{"compound": "CeRhPd6", "space_group": "P4/mmm", "method": "r²SCAN", "bulk elastic modulus [GPa]": 166}
{"compound": "PdAl4F15", "space_group": "P-1", "method": "r²SCAN", "bulk elastic modulus [GPa]": 50}
{"compound": "NiVTcO7", "space_group": "R-3", "method": "r2SCAN+U+rVV10", "bulk elastic modulus [GPa]": 53}
{"compound": "Ag4TeO5", "space_group": "C2/c", "method": "r2SCAN+rVV10", "bulk elastic modulus [GPa]": 90}
{"compound": "HgPtS2", "space_group": "P21/c", "method": "r2SCAN+rVV10", "bulk elastic modulus [GPa]": 61}
{"compound": "CaY2Sb2Te", "space_group": "I4/mmm", "method": "r2SCAN+rVV10", "bulk elastic modulus [GPa]": 57}
{"compound": "CuZn16Sn8Si8P31", "space_group": "P1", "method": "r²SCAN", "bulk elastic modulus [GPa]": 78}
{"compound": "Co2BeAl", "space_group": "Fm-3m", "method": "r²SCAN", "bulk elastic modulus [GPa]": 202}
{"compound": "CaPd6Bi", "space_group": "P-6m2", "method": "r²SCAN", "bulk elastic modulus [GPa]": 122}
{"compound": "RbAsSeS5", "space_group": "Pmn2_1", "method": "r2SCAN+rVV10", "bulk elastic modulus [GPa]": 12}
{"compound": "RaCu2TiS4", "space_group": "P2221", "method": "r2SCAN+rVV10", "bulk elastic modulus [GPa]": 45}
{"compound": "AgInSnSe2S2", "space_group": "Imma", "method": "r2SCAN+rVV10", "bulk elastic modulus [GPa]": 68}
{"compound": "MgTi3N4", "space_group": "Cmmm", "method": "r²SCAN", "bulk elastic modulus [GPa]": 261}
{"compound": "Na14Cd3Sb4O20", "space_group": "P-1", "method": "r²SCAN", "bulk elastic modulus [GPa]": 81}
{"compound": "Li2SrGeO4", "space_group": "I-42m", "method": "r²SCAN", "bulk elastic modulus [GPa]": 91}
{"compound": "Zr15Ni16Sn14Sb2", "space_group": "Cm", "method": "r²SCAN", "bulk elastic modulus [GPa]": 126}
{"compound": "PdGa2Ir3O12", "space_group": "Cmmm", "method": "r²SCAN", "bulk elastic modulus [GPa]": 241}
{"compound": "Na2HgCl4", "space_group": "Fd-3m", "method": "r2SCAN+rVV10", "bulk elastic modulus [GPa]": 30}
{"compound": "orthorhombic Cu2ZnSiS4", "method": "r²SCAN", "bulk elastic modulus [GPa]": 87}
{"compound": "Co6O7(OH)5", "space_group": "P2_1/m", "method": "r²SCAN", "bulk elastic modulus [GPa]": 168}
{"compound": "BiCuOS", "space_group": "P4/nmm", "method": "r²SCAN", "bulk elastic modulus [GPa]": 95}
{"compound": "Cs2Rb3Sr2Ta2O8F3", "space_group": "C2", "method": "r²SCAN", "bulk elastic modulus [GPa]": 34}
{"compound": "Ac2Al9", "space_group": "Cmcm", "method": "r²SCAN", "bulk elastic modulus [GPa]": 69}
{"compound": "NiAlP", "space_group": "F-43m", "method": "r²SCAN", "bulk elastic modulus [GPa]": 149}